{"formula": "U₂Ir₂In", "sg": "P4/mbm, no. 127", "case": "substitutional Cd on the In site (CdIn), 1/6 substitution", "xc": "r2SCAN", "remark": "doubtful: it includes the strain energy of another functional's geometry", "substitution energy [eV]": 0.57}
{"formula": "Sn₂STe", "sg": "Pmc2₁, no. 26", "case": "substitutional Cl on the Te site (ClTe), 1/8 substitution", "xc": "PBEsol", "substitution energy [eV]": -0.48}